Computed values

According to r²SCAN, V₂NbTaPbO₁₁ (space group R3m) ((0001) in-plane biaxial strain of -2%) has an electron effective mass m* of 0.91 m₀.

At the r²SCAN level, Fe7Ru (space group Fm-3m) shows a spin polarization around the Fermi energy of -53.62 % and a largest atomic spin magnetic moment of 2.996 μ_B.

At the MACE-MPA-0 (machine-learned potential) level, Bi₂SbS₂ (space group C2/m) shows a ΔH_f of -0.2 eV per atom.

At the r²SCAN level, Cd₂Sn₂S₃Se (space group Pmm2) shows an electron effective mass m* of 0.47 m₀.

At the SG4 level, Cd₃BeS₂Te₂ (space group R3m) shows an incompressibility of 53 GPa.

According to r²SCAN, Sc5AsBi4 (space group Immm) (on the lattice of Sc5SbBi4) has a mean NN distance of 2.947 Å and a mean bond length between the As site and its 6 nearest neighbours of 2.884 Å.

At the r²SCAN level, Al₄NAs₃ (space group Amm2) (external pressure of 4 GPa) shows a d_max from Al to its first coordination shell of 2.330 Å and a relative change in volume ΔV/V_0 of -4.122 %.

At the GFN1-xTB (tight binding) level, Pb4HgSe2Te3 (space group I4mm) shows a lowest zone-center optical phonon frequency (negative if imaginary) of -65.25 cm^-1.

At the r²SCAN level, SnSc₅ZrMg (space group Amm2) shows an a-axis lattice constant of 5.195 Å, a lattice parameter b of 6.431 Å, a cell parameter along the c axis of 11.11 Å, a density ρ of 4.109 g/cm^3 and a mean NN distance of 3.155 Å.

At the HISS level, InFe₇N₂ (space group Fm3̄m) shows a largest atomic spin magnetic moment of 3.071 μ_B.

According to PET-OMat-S (machine-learned potential), Sn₂CdZnCu₄S₈ (space group C2) ((001) in-plane biaxial strain of +2%) has a mean atomic volume of 22 Å³/atom.

According to HSE06+D3, CO (space group Pnma) (external pressure of 0.5 GPa) has a calculated band gap of 7.3 eV.

At the r²SCAN level, InScMgSiO₆ (space group R3) (remark: doubtful) shows a hole effective mass (harmonic mean over directions) of 2.922 m₀.

At the HSE level, SnPb₃Se₄ (space group R3̄m) shows a mean atomic volume of 29 Å³/atom.

According to PET-OMat-S (machine-learned potential), Pd₃ScCd₂ (space group P4/mmm) has an incompressibility of 108 GPa.

According to HSE06+D3(BJ), C₆H₄N₂O₄ (space group P2₁/c) has a calculated minimum direct energy gap of 3.311 eV and a median optical transition energy of 6.763 eV.

According to GGA-PBEsol, GaHg₂NaSe₃S (space group Cm) has a ΔH_f of -0.5 eV per atom.

According to PET-OMat-S (machine-learned potential), RhIrGe₄ (space group P4/mmm) has a G_Hill of 12.27 GPa, a VRH-averaged elastic modulus E of 35.65 GPa, an elastic stiffness c11 of 143.1 GPa, an elastic stiffness c12 of 119.0 GPa, an elastic stiffness c13 of 114.4 GPa and an elastic stiffness c33 of 144.3 GPa.

At the MS-B86bl level, OsBaSbO₆ (space group P312) shows a magnetic moment per atom of 0.3 μ_B/atom.

According to GGA-PBEsol, Mg2NiO3 (space group P-3m1) has a magnetic moment per atom of 0.3 μ_B/atom.

At the WC level, monoclinic Ga₂O₃ (remark: doubtful: it includes the strain energy of another functional's geometry) shows a ΔH_f of -1.9 eV per atom. When it is measured, the formation enthalpy is -255.8 kcal/mol (298 K, combustion).

At the BEEF-vdW level, Al₃P₂As (space group C2/m) (C2/m ordering) shows a mean atomic volume of 17 Å³/atom.

At the HSE level, K₃NaAg₂SbBi (space group Imm2) shows a relative energy taking the Pm atomic ordering with 48% unlike-species pairs as zero of 0.179 meV per atom.

According to r²SCAN, InAlGa₄N₆ (space group Cmmm) (remark: without LO-TO splitting) has an ω_max(Γ) of 701 cm^-1.